How well do first-principles methods describe scheelite HfGeO4?

Lattice constant a: calculated: RPBE 4.931 Å; r2SCAN+D3 4.845 Å; PBEsol 4.843 Å; r²SCAN 4.854 Å; rVV10 4.924 Å; vdW-DF2 4.978 Å; AM05 4.848 Å; MS2 4.847 Å; HSEsol 4.821 Å; r2SCAN0 4.829 Å; revPBE+D3 4.882 Å; PBE0 4.852 Å; PBE 4.899 Å; HSE06 4.852 Å | experiment: 4.85 Å (scheelite)